HISS gives cubic NiCo$_4$Nb in F$\bar{4}$3m, no. 216 an electronic DOS in a window of about ±0.4 eV centered on the Fermi energy of 0.265 states/eV per atom, a spin polarization near E$_F$ of 12.17 % and a maximum site-projected spin moment of 1.915 μB.